Simulation summary

1. glassy Ge-Te-Se-Ga (32.9 at.% Te, 20.1 at.% Se and 7 at.% Ga, balance Ge): a learned potential dens. 5.094 g/cm^3, number density 33.43 atoms/nm³, average coordination number 3.069
2. glassy S-Te-Ge (38 at.% Te and 20 at.% Ge, balance S): r²SCAN+rVV10 (remark: a learned potential made the glass) dens. 4.045 g/cm^3, Young modulus 16.5 GPa, average coordination number 2.45, mean bond distance 2.418 Å, formation energy -0.118 eV/atom